Calculated properties

crystal & space group & theory & shear modulus μ [GPa] & modulus of elasticity [GPa] & transverse contraction ratio & ρ [g/cm^3] & bulk modulus (K) [GPa] & elastic anisotropy index Aᵁ \\
\hline
AuZr2S4 & #227 & r2SCAN meta-GGA & 20.4 & 57.1 & 0.40 & 5.55 & 91.8 & 0.09 \\
Y2CoSi & #38 & r2SCAN meta-GGA & 39.9 & 101 & 0.27 & 5.07 & 72.2 & 0.62 \\
Zr3PSe3 & #11 & r2SCAN meta-GGA & 47.2 & 116 & 0.23 & 5.76 & 72.5 & 0.65 \\
LaPdIn4Ga2 & #123 & r2SCAN meta-GGA & 32.4 & 84.8 & 0.31 & 7.69 & 73.8 & 0.19 \\
SmB6O8[B(OH)3](OH)5 & #2 & r2SCAN+rVV10 & 24.1 & 60.4 & 0.26 & 2.85 & 33.5 & 3.9 \\
CaBe2Ge2-type GdIr2Si2 & - & r2SCAN meta-GGA & 73.9 & 196 & 0.33 & 11.9 & 191 & 0.01 \\
La4PtAg2In & #166 & r2SCAN meta-GGA & 13.2 & 37.0 & 0.40 & 8.16 & 62.0 & 2.1 \\
Ca2VO3 & Immm & r2SCAN+U & 89.3 & 219 & 0.23 & 4.01 & 134 & 0.21 \\
Sr3Cu4Zn4 & #71 & r2SCAN meta-GGA & 15.7 & 42.7 & 0.36 & 5.51 & 51.9 & 0.53 \\
Hf2WAu & #123 & r2SCAN meta-GGA & 56.5 & 152 & 0.35 & 16.3 & 164 & 0.16 \\
BaPdO(AsO4) & #15 & r2SCAN meta-GGA & 24.3 & 65.1 & 0.34 & 5.37 & 57.0 & 5.8 \\
Sc4SnBiTe2 & P2/m & r2SCAN+rVV10 & 39.6 & 99.0 & 0.25 & 6.16 & 66.2 & 0.94 \\
Rh2ZnIn & #123 & r2SCAN meta-GGA & 81.9 & 214 & 0.31 & 10.8 & 184 & 0.31 \\
HfMnGe & P-62m & r2SCAN meta-GGA & 82.0 & 202 & 0.23 & 10.2 & 124 & 0.34 \\
Sn2TeSe & #166 & r2SCAN+rVV10 & 31.9 & 79.1 & 0.24 & 6.32 & 50.6 & 2.1 \\
Y2Pd3AuGa4 & #115 & r2SCAN meta-GGA & 19.9 & 56.5 & 0.42 & 8.67 & 113 & 2.9 \\
SrNi2Sn & R-3m & r2SCAN meta-GGA & 31.2 & 81.4 & 0.30 & 6.23 & 63.9 & 2.1 \\
YNiRu2C & #123 & r2SCAN meta-GGA & 99.9 & 259 & 0.29 & 8.86 & 207 & 0.13 \\
MnZn2 & #141 & r2SCAN meta-GGA & 50.2 & 127 & 0.26 & 7.39 & 87.2 & 1.4 \\
La2RuAgZn & #11 & r2SCAN meta-GGA & 11.9 & 33.1 & 0.39 & 7.55 & 51.1 & 2.9 \\
Y8NiSe3S4 & #166 & r2SCAN meta-GGA & 48.3 & 121 & 0.25 & 5.23 & 80.6 & 0.87 \\
Tl2CaO4 & #63 & r2SCAN meta-GGA & 47.2 & 126 & 0.34 & 8.78 & 128 & 0.37 \\
BaSrAuIn & #38 & r2SCAN meta-GGA & 10.4 & 27.4 & 0.32 & 6.28 & 24.9 & 0.58 \\
Ti4RhAu & #123 & r2SCAN meta-GGA & 69.2 & 181 & 0.31 & 8.43 & 156 & 0.80 \\
Ba2ZnHfTe5 & #36 & r2SCAN+rVV10 & 18.8 & 47.8 & 0.27 & 6.32 & 33.9 & 0.85 \\
LaCoF5 & #15 & r2SCAN+U & 24.8 & 67.4 & 0.36 & 4.24 & 79.9 & 6.6 \\
Hf5Pd3 & #123 & r2SCAN meta-GGA & 51.1 & 137 & 0.34 & 13.2 & 141 & 0.39 \\
ScCrF6 & Fm-3m & r2SCAN+U & 50.9 & 132 & 0.30 & 2.92 & 110 & 4.6 \\
La3Al2VO9 & #12 & r2SCAN+U & 117 & 294 & 0.26 & 6.56 & 204 & 0.07 \\
Sr4Ti3TaO12 & #229 & r2SCAN+U & 114 & 285 & 0.24 & 5.85 & 185 & 0.03 \\
AuTl2 & I4/mcm & r2SCAN meta-GGA & 7.6 & 21.5 & 0.42 & 13.1 & 45.2 & 0.90 \\
RbCrP2Se3S4 & C2 & r2SCAN+rVV10 & 12.2 & 31.0 & 0.27 & 3.32 & 20.8 & 3.2 \\